Computed values

formula, symmetry, case, method, ionization energy [eV]
K2CsAt3(10-10) surface, "P-3m1, no. 164", thickness t = 18.1 Å, DFT-PBEsol, 4.4
Cu2SiSeTe2, Cmc21, "(100) surface, 12.2 Å film", LAK, 4.6
SnGeSe4, P2/m, "sheet, 2 layers", DFT (LDA), 5.8
rubidium silver vanadium selenide (Rb2AgVSe4), "Fddd, no. 70", "(100) surface plane, thickness t = 4.4 Å", r2SCAN+rVV10, 4.1
barium strontium silicide (BaSrSi), "Pnma, no. 62", "(100) surface plane, thickness t = 16.8 Å", BLYP, 1.6
scandium vanadium oxide (Sc2V3O8), "C2/m, no. 12", "(100) surface plane, thickness t = 9.9 Å", DFT-PBEsol, 1.2
Mg2SeI2, -, "substitutional S on the Se site in a sheet, site fraction 1/7", N12-SX, 6.6
potassium silver selenide (KAgSe), "P4/nmm, no. 129", "(100) surface plane, thickness t = 13.3 Å", hybrid DFT (HSE06), 4.1
SnNaF2Cl(110) surface, "P2_1/m, no. 11", thickness t = 10.0 Å, vdW-DF3-opt2, 6.2
RbKSb2S4, C2, "(100) surface, 11.4 Å film", r2SCAN+D3(BJ), 5.0
GaInAsSb(11-20) surface, "P3m1, no. 156", thickness t = 8.6 Å, DFT (r2SCAN), 5.1
potassium cadmium chloride (K2CdCl4), "C2/m, no. 12", "(100) surface plane, thickness t = 11.5 Å", DFT (r2SCAN), 6.5